When GeHg17Mg18S36 (C2) is calculated with r²SCANh, the enthalpy of formation is -0.9 eV atom⁻¹.
We ran DFT (r2SCAN) on BiTi2Zr (Cmcm) and found that its theoretical E_gap is 0.0 eV.
When CuS4Ta2 (Pmn21) is calculated with optB86b-vdW, the net magnetization is 0.0 μB per atom.
We ran r²SCAN+rVV10 on MgZnO2 (R-3m) and found that its net magnetization is 0.0 μB per atom.
When AlCdSSb (R3m) is calculated with r²SCAN+rVV10, the cell volume per atom is 27 A^3/atom.
When Cd2GeP4Si (I-4) is calculated with DFT (r2SCAN), the net magnetization is 0.0 μB per atom.
When BaCoO2 (P3121) (ion: O, by: vacancy, directions: 3) is calculated with r²SCAN (on a learned potential's structures, which DFT didn't relax again where its forces were small, with any size correction from that potential's own relaxations), the activation barrier for oxygen vacancy migration in three dimensions is 1.07 eV.
We ran DFT (r2SCAN) on Ta3Tc (P4/mmm) and found that its shear modulus is 105 GPa and its elastic modulus is 274 GPa.
When Pb3Ge (P-4m2) is calculated with r²SCAN+rVV10, the net magnetization is 0.0 μB per atom.
We ran DD-r²SCANH with spin-orbit coupling on Sn6SiO8 (F-43m) and found that its theoretical E_gap is 2.6 eV.
We ran r²SCAN+rVV10 on the (10-17) LuNaO2 surface (R-3m) and found that its specific surface energy is 1.1 J/m2.
We ran DFT (r2SCAN) on the (331) AgMg2Sc surface (Fm-3m) and found that its specific surface energy is 1.0 J/m2.
We ran r²SCAN+rVV10 on Hg3Te4Zn (I-42m) and found that its mass density is 7.41 g/cm³, its E_hull (compound itself excluded from the hull) is 4 meV atom⁻¹ and its cohesive energy E_c is 1.97 eV atom⁻¹.
When Ga2Li6Zn (R-3m) is calculated with DFT (r2SCAN), the shear modulus is 30 GPa and the elastic modulus is 70 GPa.
We ran r²SCAN+rVV10 on jagüéite (Cu2Pd3Se4) and found that its theoretical E_gap is 0.0 eV.
We ran r²SCAN+rVV10 on CrPb23Sn8Te32 (Cm) and found that its net magnetization is 0.1 μB per atom.
When the (100) Ag2GeS3 surface (Cmc21) is calculated with RPBE (remark: relaxed again to a volume 10% larger than its try's), the energy of hydrogen adsorption with the revised Perdew–Burke–Ernzerhof (RPBE) functional is 1.13 eV.
When the (101) surface of CoIr (Pmma) is calculated with DFT (r2SCAN), the work function φ is 4.7 eV.
When the (100) Ca3N4U surface (I4/mmm) is calculated with DFT (r2SCAN), the ionisation energy is 3.1 eV.
When delafossite copper indium oxide (R-3m) is calculated with derived from r²SCAN, and from the RPA on the lowest face (on RPBE's orbitals, with r²SCAN's relaxation), the K_Ic (Griffith, RPA) is 0.437 MPa √m.
We ran DFT (r2SCAN) on Al2ScZr9 (P4/mmm) and found that its net magnetization is 0.0 μB per atom.
We ran G0W0 with spin-orbit coupling on MgSe4Sr3 (P4/mmm) and found that its theoretical E_gap is 3.5 eV.
When beta-magnesium molybdate is calculated with DFT (r2SCAN), the self-trapping energy E_ST for electrons is 0.89 eV and the separation between the self-trapped electron level and the bottom of the conduction band is 2.04 eV.
We ran r²SCAN+rVV10 on Cl9Rb3Sb2 (Pnma) and found that its mass density is 3.19 g/cm³, its E_hull (compound itself excluded from the hull) is 8 meV atom⁻¹ and its cohesive energy E_c is 3.07 eV atom⁻¹.